Compound	Space group	System	Method	Result
TiMo₂TaSe₈	Pmm2, no. 25	substitutional Sb impurity at the Mo site (site 2 of 2), 1 out of 8	MS-PBEl	density of states within about 0.4 eV of the Fermi energy 0.453 states/eV per atom
Sc₆Ge₂PS₃	P1̄, no. 2	substitutional Cl impurity at the S site (site 2 of 2), 1 out of 9	DFT-LDA	density of states within about 0.4 eV of the Fermi energy 0.298 states/eV per atom
MgRuAs	Pnma, no. 62	neutral O in an interstitial position, 24-site supercell	GGA-PBEsol	density of states within about 0.4 eV of the Fermi energy 0.426 states/eV per atom
Pt₄SSe₅Te₂	Pm, no. 6	neutral Te monovacancy (site 2 of 2), 24-site supercell	optB88-vdW	density of states within about 0.4 eV of the Fermi energy 0.343 states/eV per atom
HfZrPtAu	P4mm, no. 99	-	DFT-LDA	density of states within about 0.4 eV of the Fermi energy 0.677 states/eV per atom; enthalpy of mixing ΔH_mix from the P4mm end members HfZrAu₂ and HfZrPt₂ 3.903 meV per atom
CaIrSn	P31m, no. 157	substitutional In impurity at the Sn site, 1 out of 9	r²SCAN+D3(BJ)+SOC	density of states within about 0.4 eV of the Fermi energy 0.486 states/eV per atom
Nb6WIr	Amm2	Ti substituting for Nb (site 1 of 4), 1 in 24	r²SCAN	density of states within about 0.4 eV of the Fermi energy 0.725 states/eV per atom
Ag4Cu5	P3m1	Au substituting for Ag (site 3 of 4), 3.57% Au	vdW-DF2	density of states within about 0.4 eV of the Fermi energy 0.303 states/eV per atom